{"formula": "surface reaction SiH₄(ad) → SiH₃(ad) + H(ad) on the Si termination of tetragonal MoSi₂(112) in the presence of preadsorbed Si (16.9 atoms per nm²)", "case": "1.24 nm² cell", "xc": "rev-vdW-DF2", "remark": "the layer has a lower arrangement that the search missed; the surface itself rearranges; counts from the reactant's rearranged layer", "length of the breaking Si-H bond in the transition state [Å]": 1.62, "TS imaginary mode frequency with a frozen slab (absolute value) [1/cm]": 311, "Q_ads^TS (Bader, net) [e]": -0.11, "ΔE_ZPE‡ for the forward reaction [eV]": -0.06}
{"formula": "hydroxylated monoclinic HfO2(001), with 7.6 bridging OH per nm²", "case": "recoil ejection of OH from the surface, kick along the outward normal to the group OH as a whole, which has 2 O-Hf bonds to the surface and whose O lies 0.51 Å below the highest atom, 1.06 nm² cell at 0 K, one trajectory after a recoil of 7.952 eV", "xc": "r2SCAN molecular dynamics", "magnetisation integrated within the OH group's atomic spheres at t = 56.94 fs [μ_B]": 0.36}
{"formula": "reaction NbF₂Cl₃(g) + e⁻ → NbFCl₃(g) + F⁻(g)", "xc": "r2SCAN-D4//ωB97X-D3(BJ)", "remark": "not checked against measurements", "minimum energy thermochemically required for the reaction at 0 K [eV]": 1.71}
{"formula": "reaction cyclo[C(CH2CH3)CH2CHCHCHCH]* → PhEt* + H* on Mo(110)", "case": "PhEt: ethylbenzene", "xc": "harmonic transition-state theory on optB88-vdW//rev-vdW-DF2", "remark": "the same calculation in rev-vdW-DF2 missed its lab check on barriers", "log10 k_f(200 °C) in s⁻¹": 12.8, "log10 k_f(300 °C) in s⁻¹": 12.9, "log10 k_f(400 °C) in s⁻¹": 13.0, "lg(k_rev/s⁻¹) at 300 °C, site-normalised, unit coverages": 3.2}
{"formula": "third transition state in the aqueous cleavage of the Si-Ge bond of Si(GeH3)2F-GeH3 (a cluster model of SiGe) by water", "case": "3 further explicit waters, in pure water, associative path; at this point: 2 H transfers", "xc": "ωB97M-V/SMD//B3LYP-D4", "charge of the central Si in Knizia's intrinsic atomic orbital scheme [e]": 1.18, "IAO charge on the leaving Ge [e]": -0.13}
{"formula": "gaseous InMe2Cl", "case": "name: chlorodimethylindium", "xc": "B2GP-PLYP-D3(BJ)//ωB97X-D3(BJ)", "remark": "not checked against measurements", "vertical ionisation energy (VIE) [eV]": 9.71, "adiabatic IP [eV]": 8.88, "adiabatic EA [eV]": 0.80, "VDE of the anion [eV]": 1.71}
{"formula": "NiSi (nickel monosilicide)", "sg": "Pnma, #62", "case": "Ni_Si–V_Si defect complex", "xc": "DFT-r2SCAN", "remark": "this method missed its lab check on diffusion in compounds; its lowest form is Ni vacancy plus 2 × Ni on Si's site; uses lower magnetic states in which it wasn't relaxed", "migration barrier along b [eV]": 0.61, "total diffusion barrier along the b axis including defect formation, at stoichiometry and 300 °C [eV]": 3.91, "energy of the saddle point for b-axis diffusion above the unreconstructed defect configuration [eV]": 0.55}
{"formula": "dissociative attachment of a free electron to CCl₂BrI (gas phase, products CCl₂Br⁻ and I)", "xc": "PBE0-D3(BJ)//ωB97X-D3(BJ)", "remark": "not checked against measurements", "minimum energy thermochemically required for the reaction at 0 K [eV]": -0.41}